Simulation summary

PBEsol predicts that Al2AsSb (P-4m2, #115) has a conduction-band effective mass of 0.13 m_0.
optB88-vdW predicts that HfZr2SiO8 (I-42m) has a conduction-band effective mass of 1.45 m_0.
PBEsol predicts that TaNbLi2O6 (R-3, #148) (R-3 ordering, 100% unlike pairs) has a conduction-band effective mass of 3.00 m_0.
PBE+D3(BJ) gives Ga4TeSe2S (P3m1, #156) a conduction-band effective mass of 0.12 m_0.